DFT results

## MgCdHf2O6 (Amm2)
PBEsol results
hole effective mass mh* harmonically averaged over directions: 0.817 m₀
maximum phonon frequency at Γ (simulation cell): 684.7 cm⁻¹

## LaRhF6 (R-3)
r2SCAN results
remark: doubtful
hole effective mass mh* harmonically averaged over directions: 5.046 m₀

## Ag2Ga2SeSTe2 (C2)
r2SCAN results
hole effective mass mh* harmonically averaged over directions: 0.328 m₀
maximum phonon frequency at Γ (simulation cell): 319.0 cm⁻¹
ΔH_mix relative to AgGaSeTe (I212121) and AgGaSTe (I212121): -0.634 meV per atom

## MgCdGe2P4 (I-4)
LDA results
hole effective mass mh* harmonically averaged over directions: 0.239 m₀